Calculated properties

| Crystal | Space group | System | Method | Remark | Result |
|---|---|---|---|---|---|
| LaSnF7 | P21/c | n-type carriers | HSE06 + spin-orbit coupling | - | thermoelectric power (TEP) at 600 K with doping of 1e+21 per cubic centimetre -30 uV/K |
| palladium dioxide | Pnnm | free holes | HSE06 + spin-orbit coupling | - | thermoelectric power (TEP) at 600 K with doping of 1e+18 per cubic centimetre 788 uV/K; thermoelectric power (TEP) at 600 K with doping of 1e+19 per cubic centimetre 590 uV/K; thermoelectric power (TEP) at 600 K with doping of 1e+20 per cubic centimetre 396 uV/K; thermoelectric power (TEP) at 600 K with doping of 1e+21 per cubic centimetre 230 uV/K |
| Rb2PtI6 | Fm-3m | holes | HSE06 + spin-orbit coupling | - | thermoelectric power (TEP) at 600 K with doping of 1e+18 per cubic centimetre 697 uV/K; thermoelectric power (TEP) at 600 K with doping of 1e+19 per cubic centimetre 501 uV/K; thermoelectric power (TEP) at 600 K with doping of 1e+20 per cubic centimetre 309 uV/K; thermoelectric power (TEP) at 600 K with doping of 1e+21 per cubic centimetre 151 uV/K |
| Ga2TeSe4 | I4/m | free holes | HSE06 + spin-orbit coupling | - | thermoelectric power (TEP) at 600 K with doping of 1e+18 per cubic centimetre 704 uV/K; thermoelectric power (TEP) at 600 K with doping of 1e+19 per cubic centimetre 506 uV/K; thermoelectric power (TEP) at 600 K with doping of 1e+20 per cubic centimetre 313 uV/K; thermoelectric power (TEP) at 600 K with doping of 1e+21 per cubic centimetre 150 uV/K |
| Sn5Se7 | C2/m | n-type carriers | r2SCAN + spin-orbit coupling | The undoped crystal's own electrons and holes change the coefficient by 10 μV/K or more up to 10²¹ per cm³ at 300 K, up to 10²¹ at 600 K and up to 10²¹ at 900 K, and the second set's often at heavier doping and lower temperature too. Those values, of which some even have their sign reversed, hang on the overlap, and on giving electrons and holes the same relaxation time. r2SCAN can close a real gap. HSE06 gives these bands no gap | thermoelectric power (TEP) at 600 K with doping of 1e+19 per cubic centimetre 0 uV/K |
| KInBr3 | P-3 | n-type carriers | HSE06 + spin-orbit coupling | - | thermoelectric power (TEP) at 600 K with doping of 1e+21 per cubic centimetre -24 uV/K |
| ordered HgGe0.5Si0.5As2 | I-4 | n-type carriers | HSE06 + spin-orbit coupling | - | thermoelectric power (TEP) at 600 K with doping of 1e+18 per cubic centimetre -117 uV/K; thermoelectric power (TEP) at 600 K with doping of 1e+19 per cubic centimetre -60 uV/K |
| LuAl3C3 | P63/mmc | free holes | r2SCAN + spin-orbit coupling | The undoped crystal's own electrons and holes change the coefficient by 10 μV/K or more up to 10¹⁹ per cm³ at 600 K and up to 10²⁰ at 900 K, and the second set's often at heavier doping and lower temperature too. Those values, of which some even have their sign reversed, hang on the gap, and on giving electrons and holes the same relaxation time. r2SCAN usually makes a gap too narrow. HSE06 gives these bands a gap of 0.70 eV | thermoelectric power (TEP) at 600 K with doping of 1e+18 per cubic centimetre -19 uV/K |
| zirconium silicon telluride | P4/nmm | free holes | r2SCAN + spin-orbit coupling | The undoped crystal's own electrons and holes change the coefficient by 10 μV/K or more up to 10²¹ per cm³ at 300 K, up to 10²¹ at 600 K and up to 10²¹ at 900 K, and the second set's often at heavier doping and lower temperature too. Those values, of which some even have their sign reversed, hang on the overlap, and on giving electrons and holes the same relaxation time. r2SCAN can close a real gap. HSE06 gives these bands no gap | thermoelectric power (TEP) at 600 K with doping of 1e+18 per cubic centimetre -8 uV/K; thermoelectric power (TEP) at 600 K with doping of 1e+19 per cubic centimetre -8 uV/K; thermoelectric power (TEP) at 600 K with doping of 1e+21 per cubic centimetre -8 uV/K |
| 21H-silicon carbide | P3m1 | free holes | r2SCAN + spin-orbit coupling | - | thermoelectric power (TEP) at 600 K with doping of 1e+18 per cubic centimetre 703 uV/K; thermoelectric power (TEP) at 600 K with doping of 1e+19 per cubic centimetre 505 uV/K; thermoelectric power (TEP) at 600 K with doping of 1e+20 per cubic centimetre 311 uV/K; thermoelectric power (TEP) at 600 K with doping of 1e+21 per cubic centimetre 133 uV/K |
| Pb2Bi2Se5 | P-3m1 | free holes | r2SCAN + spin-orbit coupling | The undoped crystal's own electrons and holes change the coefficient by 10 μV/K or more up to 10¹⁸ per cm³ at 300 K, up to 10¹⁹ at 600 K and up to 10²⁰ at 900 K, and the second set's often at heavier doping and lower temperature too. Those values hang on the gap, and on giving electrons and holes the same relaxation time. r2SCAN usually makes a gap too narrow. HSE06 gives these bands a gap of 0.30 eV | thermoelectric power (TEP) at 600 K with doping of 1e+18 per cubic centimetre 86 uV/K |
| BaZnGe | P63/mmc | free holes | r2SCAN + spin-orbit coupling | The undoped crystal's own electrons and holes change the coefficient by 10 μV/K or more up to 10²¹ per cm³ at 300 K, up to 10²¹ at 600 K and up to 10²¹ at 900 K, and the second set's often at heavier doping and lower temperature too. Those values, of which some even have their sign reversed, hang on the overlap, and on giving electrons and holes the same relaxation time. r2SCAN can close a real gap. HSE06 gives these bands no gap | thermoelectric power (TEP) at 600 K with doping of 1e+18 per cubic centimetre -3 uV/K; thermoelectric power (TEP) at 600 K with doping of 1e+19 per cubic centimetre -3 uV/K; thermoelectric power (TEP) at 600 K with doping of 1e+20 per cubic centimetre -2 uV/K |
| PbTiO4 | I41md | electrons | HSE06 + spin-orbit coupling | - | thermoelectric power (TEP) at 600 K with doping of 1e+18 per cubic centimetre -496 uV/K; thermoelectric power (TEP) at 600 K with doping of 1e+19 per cubic centimetre -306 uV/K; thermoelectric power (TEP) at 600 K with doping of 1e+20 per cubic centimetre -162 uV/K; thermoelectric power (TEP) at 600 K with doping of 1e+21 per cubic centimetre -65 uV/K |
| LaNb7O19 | P321 | electrons | r2SCAN + spin-orbit coupling | - | thermoelectric power (TEP) at 600 K with doping of 1e+18 per cubic centimetre -687 uV/K; thermoelectric power (TEP) at 600 K with doping of 1e+19 per cubic centimetre -488 uV/K; thermoelectric power (TEP) at 600 K with doping of 1e+20 per cubic centimetre -289 uV/K; thermoelectric power (TEP) at 600 K with doping of 1e+21 per cubic centimetre -83 uV/K |
| Ba5Ta2O9(O2) | C2/c | free holes | HSE06 + spin-orbit coupling | - | thermoelectric power (TEP) at 600 K with doping of 1e+18 per cubic centimetre 708 uV/K; thermoelectric power (TEP) at 600 K with doping of 1e+19 per cubic centimetre 509 uV/K; thermoelectric power (TEP) at 600 K with doping of 1e+20 per cubic centimetre 310 uV/K; thermoelectric power (TEP) at 600 K with doping of 1e+21 per cubic centimetre 106 uV/K |
| LiBa2Si3 | Fddd | free holes | HSE06 + spin-orbit coupling | - | thermoelectric power (TEP) at 600 K with doping of 1e+18 per cubic centimetre -86 uV/K |
| Hg3SiS2F6 | P-3m1 | holes | HSE06 + spin-orbit coupling | - | thermoelectric power (TEP) at 600 K with doping of 1e+18 per cubic centimetre 776 uV/K; thermoelectric power (TEP) at 600 K with doping of 1e+19 per cubic centimetre 577 uV/K; thermoelectric power (TEP) at 600 K with doping of 1e+20 per cubic centimetre 380 uV/K; thermoelectric power (TEP) at 600 K with doping of 1e+21 per cubic centimetre 192 uV/K |
| zinc sulfide | P3m1 | n-type carriers | r2SCAN + spin-orbit coupling | - | thermoelectric power (TEP) at 600 K with doping of 1e+18 per cubic centimetre -374 uV/K; thermoelectric power (TEP) at 600 K with doping of 1e+19 per cubic centimetre -186 uV/K; thermoelectric power (TEP) at 600 K with doping of 1e+20 per cubic centimetre -62 uV/K |
| zinc germanium arsenide | P-4m2 | n-type carriers | HSE06 + spin-orbit coupling | - | thermoelectric power (TEP) at 600 K with doping of 1e+18 per cubic centimetre -111 uV/K; thermoelectric power (TEP) at 600 K with doping of 1e+19 per cubic centimetre -174 uV/K; thermoelectric power (TEP) at 600 K with doping of 1e+20 per cubic centimetre -80 uV/K |
| Cu2HgSiSe4 | I-42m | free holes | HSE06 + spin-orbit coupling | - | thermoelectric power (TEP) at 600 K with doping of 1e+18 per cubic centimetre 622 uV/K; thermoelectric power (TEP) at 600 K with doping of 1e+19 per cubic centimetre 425 uV/K; thermoelectric power (TEP) at 600 K with doping of 1e+20 per cubic centimetre 243 uV/K; thermoelectric power (TEP) at 600 K with doping of 1e+21 per cubic centimetre 116 uV/K |
| Ba5As2OS | Cmc21 | n-type carriers | r2SCAN + spin-orbit coupling | The undoped crystal's own electrons and holes change the coefficient by 10 μV/K or more up to 10¹⁸ per cm³ at 900 K, and the second set's often at heavier doping and lower temperature too. Those values hang on the gap, and on giving electrons and holes the same relaxation time. r2SCAN usually makes a gap too narrow. HSE06 gives these bands a gap of 1.12 eV | thermoelectric power (TEP) at 600 K with doping of 1e+21 per cubic centimetre -37 uV/K |
| Sr3SbN | P63/mmc | n-type carriers | HSE06 + spin-orbit coupling | - | thermoelectric power (TEP) at 600 K with doping of 1e+18 per cubic centimetre -580 uV/K; thermoelectric power (TEP) at 600 K with doping of 1e+19 per cubic centimetre -384 uV/K; thermoelectric power (TEP) at 600 K with doping of 1e+20 per cubic centimetre -198 uV/K; thermoelectric power (TEP) at 600 K with doping of 1e+21 per cubic centimetre -60 uV/K |
| ErIr3B2 | P6/mmm | free holes | HSE06 | - | thermoelectric power (TEP) at 600 K with doping of 1e+18 per cubic centimetre -9 uV/K; thermoelectric power (TEP) at 600 K with doping of 1e+19 per cubic centimetre -9 uV/K; thermoelectric power (TEP) at 600 K with doping of 1e+20 per cubic centimetre -9 uV/K; thermoelectric power (TEP) at 600 K with doping of 1e+21 per cubic centimetre -9 uV/K |
| BaCu4As2 | R-3m | electrons | r2SCAN + spin-orbit coupling | The undoped crystal's own electrons and holes change the coefficient by 10 μV/K or more up to 10²¹ per cm³ at 300 K, up to 10²¹ at 600 K and up to 10²¹ at 900 K, and the second set's often at heavier doping and lower temperature too. Those values hang on the overlap, and on giving electrons and holes the same relaxation time. r2SCAN can close a real gap | thermoelectric power (TEP) at 600 K with doping of 1e+18 per cubic centimetre -5 uV/K; thermoelectric power (TEP) at 600 K with doping of 1e+19 per cubic centimetre -5 uV/K; thermoelectric power (TEP) at 600 K with doping of 1e+20 per cubic centimetre -6 uV/K |